Calculated properties

Calculations on Zr2HgAl in P4/mmm, No. 123 with DFT (r2SCAN) yield a near-Fermi-level density of states (DOS, window half-width ≈ 0.2 eV) of 0.694 states/eV per atom, an average Fermi velocity of 4.229 10⁵ m/s, a Hill-averaged shear modulus GH of 45.78 GPa, a Young's modulus (Voigt–Reuss–Hill average) of 120.5 GPa, a C11 of 145.4 GPa and a C12 of 88.52 GPa.